{"formula": "Rh", "sg": "Fm-3m", "case": "in tension along [111], other stresses relaxed", "xc": "DFT-r2SCAN", "remark": "run without spin, though a magnetic state lies lower at the highest stress", "interatomic distance for the most elongated Rh–Rh neighbor pair under 0% tensile strain [Å]": 2.687, "interatomic distance for the most elongated Rh–Rh neighbor pair under 1% tensile strain [Å]": 2.703, "interatomic distance for the most elongated Rh–Rh neighbor pair under 2.5% tensile strain [Å]": 2.728, "interatomic distance for the most elongated Rh–Rh neighbor pair under 5% tensile strain [Å]": 2.770, "interatomic distance for the most elongated Rh–Rh neighbor pair under 7.5% tensile strain [Å]": 2.812}